Calculated properties

Task: estimate the TASK result for Al on Si's site near the interface of Si3N4 on the polar faces of Al0.25Ga0.75N (1.7 Å into the amorphous Si3N4 from interface 1, the metal face, (0001), of Al0.25Ga0.75N against Si3N4, at a site bonded to 4 N) (remark: one site in one model; shallow levels aren't counted).
Answer: most stable defect charge state with the Fermi energy at the valence-band maximum of Al₀.₂₅Ga₀.₇₅N 0.00 e and stable charge state for the Fermi level at the Al₀.₂₅Ga₀.₇₅N conduction band minimum -1 e

Task: estimate the HSE result for a Ga dangling bond with N_3 back-bonding and an added O, near the SiO₂/Al₀.₂₅Ga₀.₇₅N interface on the polar faces (0.6 Å inside Al₀.₂₅Ga₀.₇₅N from interface 1, where its (0001) metal face meets SiO₂) (remark: one site in one model; shallow levels aren't counted; a lower structure may be missing; the passivant also bonds to other atoms; the passivant doesn't stay bonded at the defect; the defect moves or rebonds away from this site).
Answer: most stable defect charge state with the Fermi energy at the valence-band maximum of Al₀.₂₅Ga₀.₇₅N 1 e and stable charge state for the Fermi level at the Al₀.₂₅Ga₀.₇₅N conduction band minimum -1 e